Calculated properties

- pristine Cu(111), surface Cu atom (bonded to H and 9 Cu; level with the adsorbate-free surface's top heavy atom; one of 3 alike) beside adsorbed atomic H, adsorbed at an areal density of 1.14/nm²: r2SCAN+rVV10 d(Cu–H) 1.72 angstrom, min. Cu-Cu bond distance 2.51 angstrom, largest bonded Cu–Cu distance 2.55 angstrom